Simulation summary

CoIn₃Sb₃ (Fmm2) by GGA-PBEsol => enthalpy of formation 0.16 eV/atom
La2NiGa4Ge2 (I4/mmm) by GGA-PBEsol => volume 19.9 Å3/atom